Calculated properties

harmonic transition-state theory on rev-vdW-DF2 gives the reaction C6H6* + O* → cyclo[CCHCHCHCHCH]* + OH* on Ru(10-15) (remark: this method missed its lab check on barriers) a log10(kf/s⁻¹) at 200 °C, per site at unit coverages of -0.8, a log10(kf/s⁻¹) at 300 °C, per site at unit coverages of 1.6, a log10(kf/s⁻¹) at 400 °C, per site at unit coverages of 3.2 and a lg(k_rev/s⁻¹) at 300 °C, site-normalised, unit coverages of 2.5.

harmonic transition-state theory on RPBE//rev-vdW-DF2 predicts that the reaction AlCpCl* → Al(Cp)* + Cl* on Al/Co-terminated CoAl(110) has a base-10 logarithm of the forward reaction rate constant in s⁻¹ at 200 °C of -0.1, a base-10 logarithm of the forward reaction rate constant in s⁻¹ at 300 °C of 2.0, a base-10 logarithm of the forward reaction rate constant in s⁻¹ at 400 °C of 3.6 and a lg(k_rev/s⁻¹) at 300 °C, site-normalised, unit coverages of -0.1.